Calculated properties

monoclinic HfO2 [P21/c], Ru on Hf's site, charge -3, spin 1/2, about C1 symmetry
functional: PBEsol on HSE06 geometries
remark: this charge is never the stable one
net spin on all the Hf atoms: -0.03 electrons
net spin on all the O atoms: 0.12 electrons
net spin on all the Ru atoms: 0.91 electrons